At the DFT-PBEsol level, the band of the symmetric N-H stretch of NH2 bonded to Hf and Si (one mode per cell) at the reacting site after the step N-Hf(NH2)(NMe2)2* + NH3 → N-Hf(NH2)2(NMe2)* + HNMe2 (earlier: Hf(NMe2)4 binds at N-H and loses NMe2 as HNMe2, then NH3 replaces the grafted group's NMe2 with NH2, releasing HNMe2) on β-Si3N4(0001) with 6.0 NH2 and 6.0 NH per nm² (1.5 nm² cell) (remark: another conformer than in r2SCAN+rVV10; the product may have lower forms) shows a mean length of the stretching bonds of 1.027 Å. According to rev-vdW-DF2, the band of the Si-O stretch of O bonded to Hf and Si (mixed with the Hf-O stretch of O bonded to Hf and Si; one mode per cell) at the reacting site after the step O-HfCl3* + H2O2 → O-HfCl2(OOH)* + HCl (earlier: HfCl4 binds at O-H and loses Cl as HCl) on α-cristobalite SiO2(101) surface with 4.9 single silanol groups per nm² (cell area 1.6 nm²) (remark: the product may have lower forms) has a mean length of the stretching bonds of 1.632 Å. At the DFT-PBEsol level, the band of the Hf-O stretch of O bonded to Hf and Si (mixed with the antisymmetric Hf-O stretch of O bonded to three Hf and Si; one mode per cell) at the reacting site after the step O-H* + Si2Cl6 → O-Si(SiCl3)Cl2* + HCl (SiCl3 = trichlorosilyl) on HfO2(-111) (monoclinic, hydroxylated, terminal OH 2.3/nm², bridging OH 2.3/nm²) (cell area 1.3 nm²) (remark: the product may have lower forms) shows a mean length of the stretching bonds of 2.065 Å. According to r²SCAN+rVV10, the band of the symmetric C-H stretch of CH3 bonded to Si (2 modes per cell) at the reacting site after the step SiMe3* → SiMe2* + Me* (earlier: SiMe3(NMe2) dissociates at its bond to NMe2) on bare Ir(111) surface (cell area 1.0 nm²) (remark: the product may have lower forms) has a mean length of the stretching bonds of 1.096 Å and a Cartesian force constant between the bond's two atoms (along the bond) of 29.4 eV/Å². At the rev-vdW-DF2 level, the band of the Si-O stretch of O bonded to Si and two Zr (mixed with the skeletal bend at Si bonded to three C and O; one mode per cell) at the reacting site after the step O-H* + SiMe3(NMe2) → O-SiMe3* + HNMe2 on hydroxylated (001) face of monoclinic-phase ZrO2 with bridge-bonded OH at an areal density of 7.5 nm⁻² (cell area 1.1 nm²) (remark: the product may have lower forms) shows a mean length of the stretching bonds of 1.681 Å. According to DFT-PBEsol, the band of the Si-H stretch of SiH bonded to three Si (2 modes per cell) at the reacting site after the step Si-H* + CoCp2 → Si-C5H5* + CoH(C5H5) on H/Si(100)-(2×1) at 1 ML coverage (one H on each dimerized Si) (cell area 1.2 nm²) (remark: the product may have lower forms) has a mean length of the stretching bonds of 1.503 Å. According to rev-vdW-DF2, the band of the Si-H stretch of SiH bonded to Ge and two Si (mixed with the Si-H stretch of SiH bonded to two Ge and Si; Si-H stretch of SiH bonded to three Ge; one mode per cell) on dimerized 2×1 (100) surface of Si0.5Ge0.5 with one hydrogen atom chemisorbed on each dimer atom (cell area 1.2 nm²) (remark: one random arrangement of the alloy) has a mean length of the stretching bonds of 1.506 Å. At the r²SCAN+rVV10 level, the band of the O-H stretch of OH bonded to Al (one mode per cell) at the reacting site after the step O-H* + MoO2Cl2 → O-MoO2Cl* + HCl on AlN(10-10), with one OH on each top Al and one H on each top N (0.9 nm² cell) (remark: the product may have lower forms) shows a mean length of the stretching bonds of 0.960 Å and a Cartesian force constant between the bond's two atoms (along the bond) of 50.6 eV/Å². According to r²SCAN+rVV10, the band of the antisymmetric N-C stretch of CH3 bonded to N (mixed with the rock of CH3 bonded to N; the lower in wavenumber of 2 such; one mode per cell) at the reacting site after the step Hf(NMe2)4 → Hf(NMe2)3* + NMe2* on Ru(0001) with hcp-site O at one-quarter-monolayer coverage in a (2×2) arrangement (cell area 1.0 nm²) (remark: the product may have lower forms) has a mean length of the stretching bonds of 1.473 Å, a Cartesian force constant between the bond's two atoms (along the bond) of 17.5 eV/Å² and a share of the named motion in the band of 62 %. According to DFT-PBEsol, the band of the C-C stretch of CH3 bonded to C (mixed with the rock of CH3 bonded to C; one mode per cell) at the reacting site after the step Ge-H* + Hf(NEtMe)4 → Ge-NEtMe* + HfH(NEtMe)3 on H/Ge(100)-(2×1) at 1 ML coverage (one H on each dimerized Ge) (cell area 1.3 nm²) (remark: the product may have lower forms) has a mean length of the stretching bonds of 1.520 Å. According to rev-vdW-DF2, the band of the C-C stretch of CH bonded to two C and Ru (the lower in wavenumber of 2 such; one mode per cell) at the reacting site after the step RuCp2 → Ru(C5H5)* + C5H5* on bare Ta(110) surface (cell area 1.2 nm²) (remark: the product may have lower forms) has a mean length of the stretching bonds of 1.428 Å. According to DFT-PBEsol, the band of the Ga-O stretch of OH bonded to Ga and W (mixed with the antisymmetric W-F stretch of F bonded to W; Ga-F stretch of F bonded to Ga and W; one mode per cell) at the reacting site before the step O-H* + O-WF5* → (O)2WF4* + HF (earlier: WF6 binds at O-H and loses F as HF) on amorphous InGaZnO4 slab bearing 6.9 OH per square nanometer of surface (cell area 1.2 nm²) (remark: one small patch, and a learned potential made the glass) has a mean length of the stretching bonds of 1.964 Å. At the r²SCAN+rVV10 level, the band of the Hf-N stretch of NH bonded to Ga and Hf (mixed with the Ga-N stretch of NH bonded to Ga and Hf; one mode per cell) at the reacting site after the step N-H* + HfCl4 → N-HfCl3* + HCl on saturated GaN(10-10) with one Ga–NH2 bond per topmost Ga and one N–H bond per topmost N (cell area 1.0 nm²) (remark: the product may have lower forms) shows a mean length of the stretching bonds of 1.947 Å, a Cartesian force constant between the bond's two atoms (along the bond) of 22.6 eV/Å² and a share of the named motion in the band of 62 %. At the DFT-PBEsol level, the band of the C-C stretch of CH bonded to two C and Mo (mixed with the bend of CH bonded to two C and Mo; bend of CH bonded to two C and two Mo; the 2nd highest in wavenumber of 3 such; 2 modes per cell) at the reacting site after the step aniline → NHPh* + H* (aniline dissociates at a bond to H) on bare Mo(110) surface (cell area 1.1 nm²) (remark: the product may have lower forms) shows a mean length of the stretching bonds of 1.451 Å. At the DFT-PBEsol level, the band of the Al-O stretch of OH bonded to two Al (3 modes per cell) at the reacting site after the step O-H* + HfI4 → O-HfI3* + HI on hydroxylated α-Al2O3(0001), with 15.3 bridging OH per nm² (1.4 nm² cell) (remark: the product may have lower forms) shows a mean length of the stretching bonds of 1.816 Å. At the rev-vdW-DF2 level, the band of the symmetric Si-C stretch of CH3 bonded to Si (one mode per cell) at the reacting site after the step SiMe3* → SiMe2* + Me* (earlier: SiMe3(NMe2) dissociates at its bond to NMe2) on bare Al(111) surface (cell area 1.1 nm²) (remark: the product may have lower forms) shows a mean length of the stretching bonds of 1.932 Å.